Formula & Symmetry & Method & Energy of mixing from Sr3In2As4 and Ca3In2As4 in the C2/m structure [meV/atom] \\
\hline
SrCa$_2$In$_2$As$_4$ & C2/m, monoclinic & r²SCAN & 5.966 \\